With PBEsol, we obtain for CaLaPtCu in P3m1 (remark: without LO-TO splitting) a highest zone-center phonon frequency of 207 cm-1. With PBEsol, we obtain for monoclinic NaAuBaSe2 in P2/c (remark: without LO-TO splitting) a highest zone-center phonon frequency of 238 cm-1. With r2SCAN, we obtain for Li3As in Fm-3m (remark: without LO-TO splitting) a highest zone-center phonon frequency of 378 cm-1. Calculations on tetragonal CaAg3Ge in P4mm with PBEsol (remark: without LO-TO splitting) yield a highest zone-center phonon frequency of 224 cm-1.